Computed values

TaRuTe$_4$ (tantalum ruthenium telluride) (space group #31), (001) surface, slab: large
functional: DFT-r2SCAN
E$_{ads}$(H) from r2SCAN: 0.41 eV
E$_{ads}$ of OOH (r2SCAN): 4.17 eV
E$_{ads}$(H) − E$_{ads}$(OOH) (r²SCAN): -3.76 eV

Ni4GeSi (space group P21/m), (001) surface
functional: DFT-r2SCAN
E$_{ads}$(H) from r2SCAN: -0.51 eV
E$_{ads}$(Cl) from r2SCAN: -1.22 eV
r2SCAN-calculated ΔΔE_ads(H − Cl): 0.71 eV